[r2SCAN] Nb3RuAs8 (Cm): density = 7.59 g/cm³, energy above competing phases = 109 meV/atom, cohesive energy = 4.51 eV/atom, states at Fermi level = 0.27 per eV per atom
[r2SCAN] LiNbTe₂ (P6₃/mmc): density = 6.42 g/cm³, energy above competing phases = 23 meV/atom, cohesive energy = 3.91 eV/atom
[r2SCAN] Ba₂Sr₂As₂O (I4/mmm): density = 4.92 g/cm³, energy above competing phases = -59 meV/atom, cohesive energy = 4.20 eV/atom
[r2SCAN+rVV10] MgCuGa (Pnma): density = 5.57 g/cm³, cohesive energy = 3.17 eV/atom, states at Fermi level = 0.29 per eV per atom
[r2SCAN+rVV10] SnH₂B₂O₅ (Cm): density = 3.95 g/cm³, cohesive energy = 5.39 eV/atom
[r2SCAN+rVV10] CsRbSnF4 (Pnma): density = 4.40 g/cm³, energy above competing phases = 31 meV/atom, cohesive energy = 4.01 eV/atom
[r2SCAN+rVV10] HfSn₂S₆ (P-3m1): density = 4.91 g/cm³, energy above competing phases = 0 meV/atom, cohesive energy = 4.51 eV/atom
[r2SCAN] Sr2ThMn2As4 (C2/m): density = 5.89 g/cm³, energy above competing phases = 53 meV/atom, cohesive energy = 4.23 eV/atom
[PBEsol] Hf₂Pb (I4/mmm): density = 13.71 g/cm³, states at Fermi level = 0.59 per eV per atom
[r2SCAN] KLiSiS₃ (P2₁/c): density = 1.89 g/cm³, energy above competing phases = 60 meV/atom, cohesive energy = 3.87 eV/atom
[r2SCAN+rVV10] Li₄AgCl₅ (I4/mmm): density = 2.91 g/cm³, energy above competing phases = 25 meV/atom, cohesive energy = 3.43 eV/atom
[r2SCAN] Cs2Te4O9 (R3m): density = 5.13 g/cm³, cohesive energy = 3.57 eV/atom
[r2SCAN+rVV10] Hg₃Zn₇Cl₂₀ (C2): density = 3.87 g/cm³, energy above competing phases = 28 meV/atom, cohesive energy = 2.56 eV/atom
[r2SCAN] Sr₂NbO₄ (P4/mmm): density = 5.34 g/cm³, energy above competing phases = 41 meV/atom, cohesive energy = 6.09 eV/atom, states at Fermi level = 0.17 per eV per atom
[r2SCAN] YNi₄P₂ (P4₂/mnm): density = 7.19 g/cm³, energy above competing phases = 9 meV/atom, cohesive energy = 5.07 eV/atom, states at Fermi level = 0.72 per eV per atom
[r2SCAN+rVV10] Ti₂AlB₂ (R-3m): density = 3.99 g/cm³, energy above competing phases = 68 meV/atom, cohesive energy = 6.02 eV/atom, states at Fermi level = 0.28 per eV per atom
[r2SCAN] YFeRuB₂ (Fdd2): density = 6.66 g/cm³, energy above competing phases = 89 meV/atom, cohesive energy = 5.92 eV/atom, states at Fermi level = 0.28 per eV per atom
[r2SCAN] HfZrS2 (P-6m2): density = 7.91 g/cm³, cohesive energy = 6.27 eV/atom, states at Fermi level = 0.065 per eV per atom
[PBEsol] PrSn₃ (Pm-3m): density = 7.85 g/cm³, states at Fermi level = 0.64 per eV per atom
[r2SCAN+rVV10] Cs₆OS₂ (Fm-3m): density = 4.59 g/cm³, energy above competing phases = 20 meV/atom, cohesive energy = 2.75 eV/atom
[r2SCAN] Rb₃CrN₃ (Cmcm): density = 3.91 g/cm³, energy above competing phases = 66 meV/atom, cohesive energy = 3.17 eV/atom
[r2SCAN+rVV10] Rb₇Au₃W₂O₈ (Cm): density = 4.96 g/cm³, energy above competing phases = 127 meV/atom, cohesive energy = 4.47 eV/atom
[r2SCAN] Rb₂SbSiF₉ (R3m): density = 4.07 g/cm³, energy above competing phases = 46 meV/atom, cohesive energy = 4.36 eV/atom
[optB86b-vdW] AuGeAs (Cc): density = 8.78 g/cm³, states at Fermi level = 0.008 per eV per atom
[r2SCAN] SrB₂C₂ (I4/mcm): density = 3.73 g/cm³, energy above competing phases = -38 meV/atom, cohesive energy = 6.26 eV/atom
[r2SCAN] NaLiMoO₄ (Imma): density = 3.73 g/cm³, energy above competing phases = 30 meV/atom, cohesive energy = 5.06 eV/atom
[r2SCAN] double perovskite Sr₂CdWO₆ (P2₁/c): density = 6.90 g/cm³, energy above competing phases = -14 meV/atom, cohesive energy = 5.60 eV/atom
[r2SCAN+rVV10] CsMg2BiH2 (P-3m1): density = 3.96 g/cm³, energy above competing phases = 119 meV/atom, cohesive energy = 2.28 eV/atom
[r2SCAN+rVV10] ruthenium tetroxide (R3c): density = 3.67 g/cm³, energy above competing phases = 101 meV/atom, cohesive energy = 4.29 eV/atom [measured: RuO4 (monoclinic, C2/c): density 3.29 g/cm³ (298 K)]
[r2SCAN] yttrium monoselenide (P6₃/mmc): density = 5.71 g/cm³, cohesive energy = 5.27 eV/atom, states at Fermi level = 0.564 per eV per atom
[r2SCAN+rVV10] NaRuP (P4/nmm): density = 4.93 g/cm³, energy above competing phases = -78 meV/atom, cohesive energy = 4.45 eV/atom, states at Fermi level = 0.21 per eV per atom
[r2SCAN+U] LiZnCoF₆ (P4₂nm): density = 4.19 g/cm³, energy above competing phases = 1 meV/atom